At the r²SCAN+rVV10 level, the etch step (*O)3Si(OH) + HF(g) → (*O)2SiF(OH) + *OH (HF breaking the Si-O back bond, with a neighbouring group of the surface as the proton's relay) on α-quartz SiO2(10-10) with 7.6 vicinal silanols per nm² (1.31 nm² cell) shows a zero-point vibrational energy (ZPVE) correction to the barrier height from the adsorbed state of -0.05 eV, a ZPE correction to the transition-state energy relative to the separated reactants of 0.03 eV, a ZPE correction to the reactant adsorption energy of 0.08 eV and a ΔZPE_rxn (separated reactants → product) of 0.08 eV.